Simulation summary

HISS predicts that a defect pair of P on the Si site and P on the Si site in beta-Si3N4 (M_tot = 0 μ_B at q = 0, M_tot = 1 μ_B at q = -1) (remark: it has rearranged away from the named sites; one charge is never the lowest (negative U); such values missed their lab check) has a ΔE_rel at q = 0, initial geometry q = -1 of 2.36 eV, a Huang–Rhys factor S for relaxation in charge state 0 from the geometry of charge state -1 of 31, an effective harmonic phonon energy of the q = 0 potential energy curve in the 0/-1 configuration coordinate diagram of 72 meV, an effective harmonic phonon energy of the q = -1 potential energy curve in the 0/-1 configuration coordinate diagram of 37 meV and an emission FWHM at 0 K for hole capture in charge state -1 of 0.67 eV. PBEsol on HSE06 geometries predicts that Ag on the Si site in zinc blende SiC (3C polytype, charge -2, spin 1/2, about C3v symmetry, nucleus: C with 4 Si at 1.87 to 1.91 Å, 2.9 Å from the atom with the most spin, mean of 3 alike) (remark: a mean over unlike nuclei or directions) has a ¹³C Fermi contact term a of 12.3 MHz, a dipolar part of the ¹³C hyperfine interaction, (A∥ − A_iso)/2 of 3.55 MHz and a local spin population from Voronoi analysis of 0.033 electrons. r2SCAN+rVV10 predicts that a rhodium adatom on platinum (100) (remark: functionals disagree on its spin) has a closest Pt separation at the diffusion saddle point (lowest-barrier hop) of 2.42 angstrom, a height above the topmost atom of the clean surface at the saddle point of the lowest-barrier hop of 1.83 angstrom, an atoms-in-molecules (AIM) charge at the saddle point of the minimum-barrier hop of 0.30 e and an abs(μ_spin) on the adatom (Hirshfeld, easiest-hop saddle) of 1.44 Bohr magnetons. ωB97X-D3(BJ) predicts that the insertion reaction In(CH3)3 + GeH2 → In(GeH2CH3)(CH3)2 in the gas phase has a ΔS_rxn at 298 K and 1 bar of -145.9 J/(mol K) and a vibrational zero-point term in ΔrH of 16.7 kJ mol⁻¹. r²SCAN predicts that O interstitial in amorphous InGaZnO4 (cooling rate 270 K/ps) (site that relaxes to a peroxide ion in charge state 0, with one O bonded to two Ga at 1.98 and 2.12 Å and the second O to two In at 2.09 and 2.22 Å) (remark: a learned potential made the glass; not checked against measurements, and a related check on crystals missed; a single hole may be bound too weakly; one site in one model; includes a lasting rearrangement of the glass; a lower form of another sort isn't counted; the holes would rather be in the valence band) has a (-1/-2) level relative to the valence band maximum of -0.24 eV. rev-vdW-DF2 predicts that N(CH3)2 adsorbed on the Al/Ru termination of RuAl(110) has a net atoms-in-molecules (AIM) charge of the adsorbate of -0.63 e, an adsorbate-induced work function change, one adsorbate per 1.01 nm² of -0.58 eV and a top harmonic vibrational frequency of the adsorbed species of 2955 1/cm. HSE06 predicts that As on the Zn site in tetragonal ordered Mg0.5Zn0.5Se [P-4m2] (ordered alloy) (remark: the host's gap may be too narrow) has a (+2/+1) level relative to the valence band maximum of 0.31 eV, a (+2/+1) level's depth below the conduction band minimum of 2.64 eV, a (+1/0) level relative to the valence band maximum of 1.89 eV, a (+1/0) level's depth below the conduction band minimum of 1.05 eV, a (0/-1) level relative to the valence band maximum of 2.35 eV and a (0/-1) level's depth below the conduction band minimum of 0.59 eV. r²SCAN gives a V_O–F complex near the SiO2/polar GaN interface (depth 1.4 Å in a-SiO2 from interface 2 with the N face (000-1) of GaN) (remark: one site in one model; includes a wider rearrangement of the stack; not checked against measurements) a F dissociation energy to an interstitial site 4.2 Å into a-SiO2, EF at the GaN VBM (positive if bound) of 1.68 eV and a F dissociation energy to an interstitial site 4.2 Å into a-SiO2, midgap EF of GaN (positive if bound) of 1.68 eV. PBEsol ΔSCF on r2SCAN+rVV10 geometries predicts that a C atom (bonded to 3 C and N; C-C 1.52 to 1.53 Å, C-N 1.55 Å) of intact adsorbed SiH2(NHtBu)2 on p(2×2) asymmetric-dimer reconstruction of clean Si(100) (at a coverage of 0.42/nm²) (remark: not checked against measurements; at best metastable, as a reacted form is lower) has a core-level C 1s binding-energy shift (relative to C bonded to N and 3 C in gaseous SiH2(NHtBu)2) of 0.11 eV. PBEsol on r2SCAN geometries predicts that La on the Ta site in tetragonal Ta4N5 [I4/m] (remark: not checked against measurements) has a defect formation energy of dissolved La, chemical potentials fixed by bulk La and bulk Ta of 2.78 eV. r²SCAN predicts that Ru at the coincidence interface of Mo(110) with Ru(0001) (1.05 nm² of interface per solute atom, supercell with 15:16 surface cells, rotation angle 24.7°, in-plane strains in Ru of 3% and 0.9%) (remark: not checked against measurements; an idealized interface, with no sites tried inside the Ru) has a FS segregation energy on the Ru side of the fracture (reference: substitutional solute in bulk Mo, negative = bound) of 0.64 eV. HISS predicts that a regular O atom (as a self-trapping site) near the interface of amorphous Al2O3 on amorphous InGaZn4O7 (2.5 Å into the amorphous InGaZn4O7 from interface 2, at a site bonded to 3 In, Fermi level at the VBM of amorphous InGaZn4O7) (remark: one site in one model; not checked against measurements) has a formation energy from the neutral site as built, charge 0 of 0.00 eV. r2SCAN+rVV10//rev-vdW-DF2 gives the reaction Al(CH3)(Cp)* → Al(Cp)* + CH3* on Al-terminated NiAl(100) (remark: the same calculation in rev-vdW-DF2 missed its lab check; an adsorbate's ring lies on the surface, and has nearly left its metal; the saddle is mainly another motion than the bond's breaking) a forward activation barrier from the adsorbed reactant of 0.43 eV. RPBE//rev-vdW-DF2 predicts that the dissociation of adsorbed SiH3Cl into adsorbed SiH2Cl and H on the Si-terminated C54-TiSi2(111) surface precovered with 4.4 CH3CH(CH3)O/nm² (1.36 nm² of surface per periodic cell) (remark: the surface itself rearranges; the layer rearranges into a lower form than its reference; an adsorbed state may be short-lived; the layer has a lower arrangement that the search missed; counts from the reactant's rearranged layer; the top may be too high, as its layer is in a higher form than the reactant's; the search may have missed a lower arrangement of the layer) has a forward activation barrier from the adsorbed reactant of 1.54 eV. B3LYP-D4/C-PCM predicts that the second transition state in the aqueous cleavage of the Zn-O bond of Zn(OH)(H2O)2-OIn(OH)2(H2O) (a cluster model of an oxide of In, Ga, Zn or Sn, such as IGZO or ITO) by H2O2 (keeping its O-O bond) (3 further explicit waters, etchant at 1 mol/L, a path on which the metal first binds the new group; at this point: H transfer) has a Zn(central)–O(leaving) bond length of 2.052 angstrom and an imaginary frequency (absolute value) of 695 1/cm. LAK with a full core hole on r2SCAN geometries predicts that the O atom (of those within 4 Å) whose 1s level changes most at an O vacancy (charge 0) in amorphous In-Ga-Zn-O (In:Ga:Zn = 2:1:2) (remark: such values missed their lab check; a learned potential made the glass; some sites may ionize in a larger cell; some sites include a lasting rearrangement of the glass) has a defect-induced shift of the O K-edge XANES centroid for the same atom (mean of the 3 sites with 1 In + 2 Ga coordination) of -0.07 eV. PBEsol predicts that anatase-type TiO2 with Ti-site co-doping by 3 V and 1 Li per 16 formula units (most stable of the configurations tested, unstressed P1 structure, axes as in ideal anatase with a ≤ b, single-domain constant-strain values at 0 K) (remark: the same calculation in r2SCAN+rVV10 missed its lab check; the cell is polar, so this may be a frozen ferroelectric's response) has an isotropic average of the static dielectric tensor of 59.8, a total (electronic + ionic) dielectric constant along a of 69.9, a total (electronic + ionic) dielectric constant along b of 79.6 and a static dielectric constant along c of 29.8. r2SCAN on HSE06 geometries gives a defect pair of Al on the Zr site and C on the O site in m-ZrO2 (charge +2, spin 1/2, on the O site with 3 Zr at a mean 2.09 Å, about C1 symmetry, nucleus: Zr with 7 O at 2.08 to 2.30 Å, 3.21 Å from the atom with the most spin) (remark: the isotropic part is numerically unsure by about 3 MHz; the isotropic part lacks core polarization; in a test radical the isotropic part was over 25% off the all-electron value) an isotropic ⁹¹Zr HFCC of -20.9 MHz. PBEsol predicts that interstitial B at the coincidence interface of Si-terminated CoSi2(111) with β-Si3N4(0001) (one solute atom per 0.49 nm², matched at 4:1 surface cells, rotated by 0°, Si3N4 strained by -1.2% and -1.2%) (remark: the same calculation in r2SCAN missed its lab check; an idealized interface, with no sites tried inside the Si3N4; it's nearly two separate defects in one place; depends on the coverage, as the cell is narrow; the fracture surfaces are metastable) has a Rice-Wang change in work of separation per solute atom, solute on the CoSi2 fracture surface (negative if embrittling) of -0.15 eV. r²SCAN predicts that K on the Al site in cubic OsAl [Pm-3m] (remark: not checked against measurements) has a defect formation energy of dissolved K, chemical potentials fixed by bulk K and bulk Al of 8.89 eV. rev-vdW-DF2 predicts that the band of the skeletal bend at N bonded to two C and two Ru (mixed with the rock of CH3 bonded to N; skeletal bend at N bonded to two C, Ru and Ti; the higher in wavenumber of 2 such; 2 modes per cell) at the reacting site after the step Ti(NMe2)4 → Ti(NMe2)3* + NMe2* on adsorbate-free Ru(0001) (cell covering 1.0 square nanometres) (remark: not checked against measurements; the product may have lower forms) has an infrared intensity per cell for polarization perpendicular to the surface of 2.5 km/mol. LAK ΔSCF on r2SCAN geometries gives the O atom (of those within 4 Å) whose 1s level changes most at interstitial H (charge -1) in amorphous In-Ga-Zn-O (In:Ga:Zn = 2:1:1) (remark: not checked against measurements; a learned potential made the glass; without the cell's charged background, about 0.2 eV higher per unit of positive charge; some sites aren't minima in HSE06; some sites include a lasting rearrangement of the glass; most sites probably have a lower form) a ΔEB(O 1s) relative to the O average in the defect-free film (mean of the 4 sites coordinated to 1 In, 1 Ga and 1 Zn) of -0.34 eV. ωB97M-V//r2SCAN+rVV10 gives SiH2Cl2 on hydroxylated α-Al2O3(1-102) (4.1 terminal OH, 4.1 bridging OH per nm²) (coverage 0.82 per nm², reacted: split into SiH2Cl (on O) and Cl (on Al), 1 Si-Cl bond opened) (remark: not checked against measurements; other products may be lower) an adsorption energy with surface reaction, referenced to the gas-phase molecule (exothermic negative) of -1.84 eV. ωB97M-V/SMD//B3LYP-D4 predicts that the aqueous cleavage of the Si-N bond of Si(NHSiH3)(OH)2-NHSiH3 (a cluster model of silicon nitride) by HO2⁻ (keeping its O-O bond) (3 further explicit waters, etchant at 1 mol/L, associative path) (remark: this method missed its lab check) has a ΔGPC relative to isolated reactants (T = 25 °C) of -21.9 kJ mol⁻¹. r2SCAN+rVV10 gives trivalent Si center back-bonded to two Si atoms and one O atom near the Si(001)/HfSiO4 interface (0.7 Å into the Si from interface 1, the upper (001) face of Si against HfSiO4, total charge 0, reaction: Si-H + H′2 → Si-H′ + HH′) (remark: one path at one site in one model; the same calculation in HSE06 missed its lab check) a forward activation energy of 2.14 eV. r²SCAN gives a Ga atom (neighbours O at 1.82, 1.83, 1.90, 2.15 and 2.26 Å; nearest metal Ga at 2.90 Å) in amorphous In-Ga oxide (In:Ga = 1:5) (defect-free, quenched sample 7) (remark: not checked against measurements; a learned potential made the glass) an initial-state Ga 1s core-level binding energy shift relative to the Ga average in the defect-free film of 0.31 eV. r2SCAN ΔSCF on r2SCAN+rVV10 geometries gives an O atom (bonded to C, and to 3 Co of the surface) of intact adsorbed CF3COOH on bare Co(0001) (coverage 1.19 per nm²) (remark: not checked against measurements) an O 1s binding energy shift relative to O bonded to C in gas-phase CF3COOH (work function of the adsorbate-free surface added) of -3.37 eV, an O 1s BE shift, initial-state part (adsorbate-free surface WF added, reference: O bonded to C in gas-phase CF3COOH) of 0.93 eV and an O 1s BE shift due to final-state effects, referenced to O bound to C in CF3COOH vapor (WF of the adsorbate-free surface added to the BE) of -4.30 eV. DLPNO-CCSD(T)/CBS//B3LYP-D4 plus ωB97M-V/SMD solvation predicts that the aqueous cleavage of the Si-O bond of SiH(SiH3)2-OH (a cluster model of silicon) by F⁻ (3 extra explicit H2O, [etchant] = 1 M, associative pathway) (remark: this method missed its lab check; in ωB97M-V/SMD it lies below a neighboring minimum, so is no barrier from that side) has a ΔG_TS2 (Si-O breaking + 2 H transfers, T = 25 °C, relative to the free reactants) of 90.6 kJ mol⁻¹. r2SCAN+rVV10 predicts that a surface Sn atom (bonded to 5 O, and to O of the adsorbate; 1.9 Å below the adsorbate-free surface's top heavy atom) beside reacted MoO2Cl2 (turned into Cl2FMoO2 (with F from the slab, on F and Sn)) on fluorinated rutile SnO2(110), with 4.7 terminal F and 4.7 bridging F per nm² (coverage 0.78 per nm²) (remark: other products may be lower) has a length of the shortest tin–oxygen bond of 2.09 angstrom, a longest Sn–O bond of 2.10 angstrom and a length of the Sn-O bond to the adsorbed species of 1.95 angstrom. r²SCAN gives a suspended (10-10)-oriented film, 1.94 nm in thickness, of hexagonal Al3Ir [P63/mmc] (16 atomic layers, Al-terminated on both sides, T = 300 K, transport along [1-210], projected onto atomic spheres) (remark: partly reconstructed from the ideal cut) a fraction of the ballistic conductance carried by layer 7 from the top (Al) of 1.2 % and a layer-resolved ballistic conductance fraction (layer 8 from the top, mixed Al–Ir plane) of 4.7 %. r²SCAN gives Bi_i in amorphous La2O3 (in the -1 charge state, mean over the most stable site of each cell) (remark: this method missed its lab check; a learned potential made the glass) a d_min(Bi–X), X = any neighbouring atom of 2.40 angstrom. PBEsol ΔSCF on r2SCAN geometries predicts that a Ta atom (bonded to 2 O at 1.97 to 2.10 Å and 4 N at 2.00 to 2.16 Å; bonded to the added N; 0.6 Å outside the electrode's outer plane) at interstitial N (1.6 Å into the amorphous HfO2 from the electrode's outer plane) in a stack of amorphous HfO2 between TaN(001) electrodes with 4.8 more O per nm² (remark: atoms' shifts narrowly missed their lab check; one small model of the interface; the stack has a lower, rebuilt form; includes a wider rearrangement of the stack) has a Ta 4f binding energy relative to gas-phase TaF5 (solid referenced to the Fermi level, gas to the vacuum level) of -10.98 eV, a Ta 4f core-electron binding energy (CEBE) minus its mean inside the electrode without the defect of 0.41 eV, a Ta 4f initial-state shift with respect to the average binding energy in the electrode interior of the defect-free stack of 0.11 eV and a final-state contribution to the Ta 4f core-level shift relative to the mean line inside the electrode without the defect of 0.30 eV.